First-principles data

With r²SCAN+U, we obtain for YBi11W4Te4O42 (space group P1, no. 1) a calculated minimum direct energy gap of 2.17 eV.
With GW (G₀W₀@r²SCAN), we obtain for spinel Mg2SiO4 a calculated band gap of 8.7 eV. In the lab, Mg2SiO4 (forsterite, Pnma) shows a band gap of 8.7 eV (300 K, normal-incidence specular reflectance).